According to r²SCAN, an In atom (bonded to 6 O at 2.05 to 2.50 Å) in amorphous InGaZnO$_{4}$ quenched at 270 K/ps (quenched structure 7, no defects) (remark: such values missed their lab check, which had only other elements; a learned potential made the glass) has a quadrupole coupling C_Q of ¹¹⁵In of 364 MHz and a field-gradient asymmetry η of 0.68.